Calculated properties

Si at the Σ3 symmetric tilt boundary with (112) boundary plane and [1-10] tilt axis in fcc Cu, solute concentration at the boundary of 1 atom/0.63 nm²
functional: r²SCAN
remark: not checked against measurements
solute energy at the most stable free-surface site on either side of the fracture, relative to substitutional solution in bulk Cu (negative = segregates): -0.42 eV